With HSE06@PBE, we obtain for Al3B5N8 (Pmm2) (at p = 0.5 GPa) a computed energy gap of 4.9 eV.

Calculations on PdPtGe (Amm2) with DFT-PBEsol (remark: without LO-TO splitting) yield a highest Γ-point phonon frequency of 252 cm⁻¹.

With DFT-r2SCAN, we obtain for Ba2SrTi3O9 (Cmmm) (-0.8% strain applied along the [100] axis) (remark: doubtful) a directionally averaged hole effective mass (harmonic mean) of 1.178 mₑ.

With PET-OMAD-S (machine-learned potential), we obtain for ZrTiGe2 (P4/mmm) a minimum optical phonon frequency ω_min at the Γ point (imaginary modes negative) of 70.70 cm⁻¹.

Calculations on RbNaO (P4/nmm) with MACE-MPA-0 (machine-learned potential) yield a V/N of 23 A^3/atom.

With DFT-PBE, we obtain for Na2Fe5Bi (Cmcm) a V/N of 18 A^3/atom.

Calculations on CsRbPtCl6 (F-43m) (at p = 2 GPa) with HSE06@PBE yield a computed E_g (direct) of 3.090 eV.

Calculations on SnGeS4 (P2/m) (+6.75% shear strain between [010] and [001]) with DFT (LDA) yield a σ_shear of 3.865 GPa.

With GFN1-xTB (tight binding), we obtain for Zr4Se5S3 (Cm) a density of states within about 0.4 eV of the Fermi energy of 0.966 states/eV per atom.

With DFT-PBE, we obtain for LiIn (Fd-3m) a density of states within about 0.2 eV of the Fermi energy of 0.217 states/eV per atom and a mean Fermi speed of 6.308 10⁵ m/s.

Calculations on YScAlN3 (P3m1) with GW (G0W0 from LDA) yield a computed E_g (direct) of 2.373 eV.

With DFT-PBEsol, we obtain for Tl3SbS3 (R3m) (+1.5% uniaxial strain along [11-20]) (remark: doubtful) a static dielectric constant of 25.

Calculations on Zn2TeS (P-4m2) with DFT-PBE (remark: without LO-TO splitting) yield a highest Γ-point phonon frequency of 248 cm⁻¹.

Calculations on HfWO5 (I4mm) with DFT (LDA) (remark: doubtful) yield a directionally averaged hole effective mass (harmonic mean) of 1.584 mₑ.

With DFT-PBEsol, we obtain for SrAg3AuSb2 (R3m) a computed energy gap of 0.0 eV.

When unstrained FeCO3 (calcite type, R-3c) is measured, the ordered moment is 5 μB (for Fe, neutron diffraction). With DFT-PBE, we obtain for siderite (FeCO3) (R-3c) (on the lattice of MnCO3) a maximum spin magnetic moment on a single atom of 3.595 Bohr magnetons.